Simulation summary

## a-InGaZnO (In:Ga:Zn = 2:3:1), O atom (neighbours Ga at 1.89 Å (which has 5 O), Zn at 1.99 Å (5 O), In at 2.07 Å (3 O); 2.92 Å from the defect) at an O vacancy holding one H (charge 0; as H on metal; the missing O was bonded to 1 In and 2 Ga; nearest metals Ga at 1.8 Å, Ga at 2.0 Å, In at 2.5 Å, In at 2.6 Å and Ga at 3.5 Å)
LAK on r2SCAN geometries results
remark: not checked against measurements; a learned potential made the glass; it may ionize in a larger cell; this form is never the stable one in HSE06
one-third of the trace of the ¹⁷O hyperfine tensor: -61.5 MHz
¹⁷O HFC tensor principal value of least magnitude: -54.4 MHz
principal ¹⁷O HFCC (middle in magnitude): -55.1 MHz
principal value of A(¹⁷O) with the largest magnitude: -74.9 MHz

## hydroxylated α-Al2O3(0001) surface with 15.3 bridging OH groups per nm², surface O atom (bonded to 2 Al, and to Ga of the adsorbate; accepting an H bond from O; level with the adsorbate-free surface's top heavy atom) beside the adsorbed product of the step O-H* + GaEt3 → O-GaEt2* + C2H6, 0.73 nm⁻² coverage
r2SCAN ΔSCF on r2SCAN+rVV10 geometries results
remark: its lab check passed, but had no case like this; the product may have lower forms
O 1s chemical shift referenced to the substrate's own O 1s line: -0.34 eV
ΔBE_initial(O 1s) vs. substrate peak: -0.32 eV
O 1s final-state shift vs. the substrate line: -0.02 eV

## H2O2/NH3-mediated oxidation of the Ge-Ge bond of GeH(OH)2-GeH3 (cluster model for Ge) in water, extra explicit H2O: 3, etchant: 1 M and preassociated, oxidation: multistep
PBE0-D3(BJ)/SMD//B3LYP-D4 results
remark: this method missed its lab check
ΔG_RC relative to isolated reactants (T = 25 °C): 18.7 kJ/mol
ΔG(separated reactants → intermediate adduct) at 25 °C: 41.8 kJ/mol
ΔG(25 °C) for separated reactants → TS2 (Ge–Ge and O–O cleavage with Ge–O formation and H transfer): 92.0 kJ/mol
product-complex free energy at 25 °C, referenced to the free reactants: -337.7 kJ/mol

## initially clean m-ZrO2(001) with 11.2 HCl/nm² adsorbed (rearranged structure), removal of one surface atom as H2O(g), surface area of 1.07 nm² per cell
HSE06//r2SCAN+rVV10 results
remark: not checked against measurements; a rebuilt layer, which a real surface needn't reach; an upper bound
ΔE_rem (minimum over sites found, any ligands supplied by the surface): 0.74 eV

## a-InGaZnO (In:Ga:Zn = 2:1:3), O atom (bonded to 1 In, 1 Ga and 2 Zn; to 1 In and 2 Zn without the defect; 3.51 Å from the defect) at an O vacancy holding two H (charge +2; as one H on metal and a hydroxyl; the missing O was bonded to 1 Ga and 3 Zn; nearest metals Zn at 1.9 Å, Zn at 2.0 Å, Zn at 2.3 Å, Ga at 3.1 Å and Zn at 3.4 Å)
LAK on r2SCAN geometries results
remark: such values missed their lab check; a learned potential made the glass
¹⁷O quadrupole coupling constant (C_Q): -1.93 MHz

## a-InGaZnO (In:Ga:Zn = 3:2:1), O atom (bonded to 2 In and 2 Zn; 3.38 Å from the defect) at interstitial H (charge -1; as H on metal; nearest metals Ga at 1.6 Å, Ga at 2.9 Å, In at 3.0 Å, Zn at 3.5 Å and Ga at 3.5 Å)
LAK on r2SCAN geometries results
remark: such values missed their lab check; a learned potential made the glass; usually not the lowest form at this charge
¹⁷O quadrupole coupling constant (C_Q): 2.66 MHz

## HfO2 with the monoclinic P21/c structure and 12.5% cationic substitution by Ce, polar-phase (001) in-plane lattice, ε_∥ = -2%, this phase in its lowest-energy epitaxial orientation, single quasirandom Hf28Ce4O64 supercell
r2SCAN+rVV10 results
remark: not checked against measurements; the monoclinic phase is strongly distorted
energy difference from the polar Pca2_1 film, E − E_film(Pca2_1): -3.2 meV per formula unit

## SiBrCl* scission to SiCl* + Br* on Si-terminated ZrSi2 (021) (axis convention c < a < b)
r2SCAN+rVV10//rev-vdW-DF2 results
remark: not checked against measurements
ΔE_rxn (species adsorbed separately): -0.99 eV

## gas-phase ligand exchange Ta((CH3)3CN)(N(CH3)2)3 + SiH2Cl2 → TaH((CH3)3CN)(N(CH3)2)2 + SiHCl2N(CH3)2
transition-state theory with Eckart tunneling on ωB97M-V//ωB97X-D3(BJ) results
remark: not checked against measurements
common logarithm of the high-pressure limiting rate coefficient in cm³ molecule⁻¹ s⁻¹ at 100 °C: -19.3
common logarithm of the high-pressure limiting rate coefficient in cm³ molecule⁻¹ s⁻¹ at 200 °C: -18.6
common logarithm of the high-pressure limiting rate coefficient in cm³ molecule⁻¹ s⁻¹ at 300 °C: -18.1
common logarithm of the high-pressure limiting rate coefficient in cm³ molecule⁻¹ s⁻¹ at 400 °C: -17.7

## single interstitial Be atom in a-Ru50Ti50, relaxed from the largest voids, site-averaged
RPBE on r2SCAN geometries results
remark: not checked against measurements; a learned potential made the glass; the glass settled further at some sites
incorporation energy with respect to bulk Be: -0.08 eV
solution energy at the transition state of the lowest-barrier hop (bulk Be reference): 0.68 eV

## a-GaZnO (Ga:Zn = 5:1), Ga atom (bonded to 5 O; 2.77 Å from the defect) at an O vacancy holding two H (charge +2; as one H on metal and a hydroxyl; the missing O was bonded to 3 Ga; nearest metals Ga at 1.8 Å, Ga at 1.8 Å, Ga at 2.5 Å, Ga at 3.3 Å and Ga at 3.4 Å)
DFT (r2SCAN) results
remark: not checked against measurements; a learned potential made the glass; without the cell's charged background, about 0.2 eV higher per unit of positive charge; with the core hole its sign may differ
initial-state chemical shift of the Ga 1s binding energy from its mean in the defect-free film: 0.20 eV
initial-state Ga 1s core-level binding energy shift relative to the same atom in the defect-free structure: 0.22 eV

## sphalerite zinc telluride, pair made of an interstitial H atom and Te-site P (H(i)–P(Te)), most favourable atomic arrangement for each defect charge
DFT (r2SCAN) results
remark: the pair may not be bound; not checked against measurements
algebraically smallest eigenvalue of P_ij, the elastic dipole tensor, in the -2 charge state with E_F at the valence-band edge (positive if the crystal expands): -5.3 eV
intermediate principal value of the force dipole tensor (elastic dipole, positive for dilation of the crystal) in the -2 charge state, E_F at the valence band top: -4.1 eV
highest principal component of the elastic dipole tensor, P_max (charge state -2, Fermi level at the valence band maximum, positive for expansion of the host): -3.3 eV